Compound  System  Theory  Widest angle at silicon between Si–N and Si–O bonds [°]  θ_min(O–Si–O) [°]  θ_max(O–Si–O) [°]
gaseous Si(OMe)3(Me-amd)  name: (N,N'-dimethylacetamidinato)trimethoxysilane  ωB97X-D3(BJ)  157  106  110